Simulation summary

Formula, System, Method, Remark, Arrhenius E_des for intact molecular desorption at 250 °C [eV], log10 of the prefactor of molecular desorption in s⁻¹ at 250 °C, log10 k_des (k_des in s⁻¹) for desorption of the intact molecule at 150 °C, log10 k_des (k_des in s⁻¹) for desorption of the intact molecule at 250 °C, log10 k_des (k_des in s⁻¹) for desorption of the intact molecule at 350 °C
amorphous SiO2 with 4.1 OH per nm², "tris(acetylacetonato)iridium adsorbed on a full inhibitor layer of (dimethylamino)trimethylsilane (bound by SiMe3(NMe2) + H* → SiC3H9* + C2H7N; 2.8 per nm²), 1.45 nm² cell", transition-state theory on r²SCAN+rVV10, not checked against measurements; crowded by its periodic images; one patch of a glass that a learned potential made; the slab has a lower form; with estimated vibrations, 0.74, 18.9, 10.1, 11.8, 12.9